First-principles data

crystal	functional	remark	ΔE_rxn (species adsorbed separately) [eV]
the reaction CH3C(O)2CHC(C)O* → CH3C(O)2CHCO* + C* on Rh(100)	RPBE//rev-vdW-DF2	not checked against measurements	-0.83